First-principles data

fluorinated (-111) facet of m-ZrO$_{2}$ carrying 18.0 F per square nanometre, ligand transfer F* + SnCl4 → Cl* + SnFCl3, which hands Cl to a top Zr atom (originally bonded to 5 F and 3 O), 1.33 nm^2 surface supercell / r2SCAN+rVV10 (remark: the ligand ends on another atom; the starting site has a lower form; the surface is metastable, as it has a lower form) / product-state Cl-Zr distance between the atoms intended to bond: 4.30 Å